DFT results

compound & system & functional & remark & result \\
\hline
Σ3 (111) twin boundary in B20 CoSi & - & r2SCAN meta-GGA & r2SCAN probably overstates its magnetism & radius of the largest sphere that contains no nucleus 2.01 angstrom \\
H at the coincidence interface of Cu(111) with Si-terminated 3C-SiC(111) & one solute atom per 0.72 nm², matched at 13:9 surface cells, rotated by 13.9°, SiC strained by -1.4% and -1.4% & DFT (PBEsol) & the same calculation in r2SCAN missed its lab check; an idealized interface, with no sites tried inside the SiC; the conductor would break within itself first & Rice-Wang change in cleavage work per impurity atom (negative when embrittling), impurity left on the Cu side of the cleaved interface -0.55 eV \\
carbon-depositing step CHC* → CH* + C* on the (211) face of rhodium & - & harmonic transition-state theory on rev-vdW-DF2 & this method missed its lab check on barriers & log10 kf(200 °C) in s⁻¹ -1.7; log10 kf(300 °C) in s⁻¹ 0.9; log10 kf(400 °C) in s⁻¹ 2.8; log10 of the site-normalized backward rate constant in s⁻¹ at unit coverages, 300 °C 0.2 \\
pair of neutral Na and Xe atoms in vacuum & lowest electronic state found, relative to the separated-atom limit & scalar-relativistic ωB97M-V & not checked against measurements & interaction energy ΔE_int at 0.6 Å 676.4 eV; interaction energy ΔE_int at 0.7 Å 423.4 eV; interaction energy ΔE_int at 0.8 Å 264.2 eV; interaction energy ΔE_int at 0.9 Å 166.4 eV; interaction energy ΔE_int at 1 Å 108.1 eV; interaction energy ΔE_int at 1.1 Å 73.09 eV \\
bare wurtzite ZnO(10-10) & ordered monolayer of the thiol C12H26S (R-SH → RS* + H*, R = dodecyl, H* on a surface anion), 4.47 × 10¹⁴ molecules/cm², 3 per cell & rev-vdW-DF2 & not checked against measurements & ΔE_rxn per molecule (vs uncoated surface + gas, negative if favourable) -2.69 eV; area-normalized reaction energy with respect to the uncoated substrate and the vapor (negative values favorable) -12.0 eV/nm² \\
non-crystalline InGaZnO4 & Ga atom (bonded to 4 O; to 5 O without the defect; 3.59 Å from the defect) at an O vacancy holding one H (charge +1; as H on metal; the missing O was bonded to 3 In and 1 Zn; nearest metals Zn at 2.1 Å, In at 2.1 Å, In at 2.6 Å, In at 2.8 Å and Ga at 3.0 Å) & LAK on r2SCAN geometries & such values missed their lab check; a learned potential made the glass; the structure isn't a minimum in HSE06 & ⁷¹Ga C_Q -30.6 MHz \\
C at the asymmetric 52.2° grain boundary (3 -4 0)/(2 -11 10) (Σ75) in CsCl-type NiAl & lowest arrangement found, 3.25 solute atoms per nm² & r2SCAN meta-GGA & the solute changed the boundary's structure & shortest carbon-nickel distance 1.90 angstrom; average volume of Voronoi cells centered on C solute atoms 8.0 Å3 \\
GaN & nickel interstitial defect, charge +2, spin 1, about C3v symmetry, nucleus: Ga with 4 N at 1.84 to 2.06 Å and 1 Ni at 2.29 Å, 2.29 Å from the atom with the most spin, mean of 3 alike & DD-PBE0 on HSE06 geometries & the isotropic part lacks core polarization & A_iso(⁶⁹Ga) -18.8 MHz; Ga-69 dipolar hyperfine constant A_dip (A∥ = A_iso + 2A_dip) 0.63 MHz \\